DFT (r2SCAN) run on Ni6GeSi (P4/mmm) finished: states at the Fermi level per eV per atom of its element (Ni 3d) = 0.57, states at the Fermi level per eV per atom of its element (Ge 4s) = 0.036, states at the Fermi level per eV per atom of its element (Ge 4p) = 0.24, states at the Fermi level per eV per atom of its element (Si 3p) = 0.21
DFT (r2SCAN) run on Ca3Rh2Ga4 (C2/m, monoclinic) finished: states at the Fermi level per eV per atom of its element (Ca 3d) = 0.30, states at the Fermi level per eV per atom of its element (Rh 4d) = 0.47, states at the Fermi level per eV per atom of its element (Ga 4s) = 0.051, states at the Fermi level per eV per atom of its element (Ga 4p) = 0.49
DFT (r2SCAN) run on FePd3 (R-3m, rhombohedral) finished: states at the Fermi level per eV per atom of its element (Fe 3d) = 0.91, states at the Fermi level per eV per atom of its element (Pd 4d) = 0.51
DFT (r2SCAN) run on Hf2NiN (Cmcm) finished: states at the Fermi level per eV per atom of its element (Hf 5d) = 0.55, states at the Fermi level per eV per atom of its element (Ni 3d) = 0.34, states at the Fermi level per eV per atom of its element (N 2p) = 0.098